First-principles data

compound	space group	case	theory	remark	result
Mg2Pd2Ga3	-	(001) thin film, approximately 12 Å thick, indexed in the ordered unit cell, with Zn on the outermost Ga sites	r2SCAN	-	electron work function 4.0 eV
Ni2CuAl3	P21/m, no. 11	neutral Cu monovacancy, periodic cell with 24 atoms	HISS	-	DOS within ~0.4 eV of E_F 0.213 states/eV per atom
Rb4BeP2	R-3m, no. 166	-	PBEsol	-	conduction-band effective mass 0.29 m_e
Ti4FePd3	P4/mmm	(110) surface, 4.0 Å film	r2SCAN	doubtful	electron work function 4.0 eV
Cu2VS4	P-42m, no. 111	-	LDA	-	theoretical bandgap energy 0.0 eV
Hf6BGe2	P31m, no. 157	neutral Hf monovacancy (14-fold site), periodic cell with 27 atoms	PBEsol	-	DOS within ~0.4 eV of E_F 0.740 states/eV per atom
Fe4Ni	-	(10-11) thin film, film thickness ~8 Å, {733}-oriented with respect to the parent cubic axes, Ru in place of the outermost Fe	GAM	-	DOS within ~0.2 eV of E_F 1.046 states/eV per atom; degree of spin polarisation around E_F -57.88 %; highest spin magnetic moment among all atomic sites 2.938 μ_B
Sn12GeSiO16	P3m1	neutral O vacancy (site 6 of 8), 30-atom cell	TPSS	-	theoretical largest E_g near the Fermi energy 0.778 eV; theoretical energy gap between occupied and unoccupied states 0.778 eV
TaMn	Pm-3m	(110) surface, 6.4 Å film	PBEsol	-	net magnetic moment μ 0.4 μB per atom
HfIrGe	P63mc, no. 186	-	PBEsol	-	formation enthalpy -0.8 eV atom⁻¹
WMo4S4Se6	-	sheet	r2SCAN	doubtful	conduction band minimum below the vacuum level 4.2 eV
LaYRu2Zn	Cm, no. 8	-	HSE06	-	DOS within ~0.4 eV of E_F 0.465 states/eV per atom
RuIn2	P4/mmm, no. 123	Mg substitutional on In, 1/16 substitution	PET-MAD-S 1.6 (machine-learned potential)	-	substitution energy E_sub 0.2 eV
Ti2PdN	P63/mmc, no. 194	-	TM	-	DOS within ~0.4 eV of E_F 0.758 states/eV per atom
MgCo2P2	I4/mmm, no. 139	Pd substitutional on Co, 1/10 substitution	PBEsol	-	DOS within ~0.4 eV of E_F 0.572 states/eV per atom
Cr2Pt6B(111) surface	Fm-3m, no. 225	18.4 Å thick	MACE-MPA-0 (machine-learned potential)	-	γ_surf 1.4 J/m²
Y7Pt2Se2(010) surface	Imm2, no. 44	15.1 Å thick	PBEsol	-	DOS within ~0.2 eV of E_F 1.012 states/eV per atom
AgCo4MnSe8	F-43m	-	PBEsol	-	net magnetic moment μ 0.3 μB per atom
Rb2PbGe2Se4	C2/m	-	rMS-RPBEl	doubtful: it includes the strain energy of another functional's geometry	formation enthalpy -0.6 eV atom⁻¹
ZrRuCo2B	P4/mmm, no. 123	neutral Co monovacancy, relative to the pure elements, supercell of 30 atoms	PBEsol	-	E_f 1.1 eV
Ti2Al3	P4/m	(110) surface, 13.3 Å film	r2SCAN	-	γ_surf 2.4 J/m²
CoAl7	P2/m, no. 10	Ge substitutional on Al (site 2 of 5), doped with 14.3% germanium	PBEsol	-	DOS within ~0.4 eV of E_F 0.438 states/eV per atom
LaZrGe	P4/nmm, no. 129	neutral Ge monovacancy, relative to the pure elements, supercell of 24 atoms	HSE06	doubtful: it includes the strain energy of another functional's geometry	E_f 3.5 eV
In4AlP3Sb2	I-4m2, no. 119	-	BEEF-vdW	doubtful: the gap is so narrow that the bands may be inverted	conduction-band effective mass 0.03 m_e